* β-K2SO4-type Tl2SeO4: HSE E_f -0.82 eV atom⁻¹ [measured: formation enthalpy -635.8 kJ/mol (298.15 K, solubility measurements)]
* K4ZnAs2 in R-3m: r2SCAN+rVV10 E_f -0.57 eV atom⁻¹
* Ti2Ni in I4/mcm: r²SCAN E_f -0.26 eV atom⁻¹ [measured: Ti2Ni (Fd-3m): formation enthalpy -83.68 kJ/mol (298 K)]
* Eu2Mn2S3I2 in P-3m1: GGA-PBE E_f -1.15 eV atom⁻¹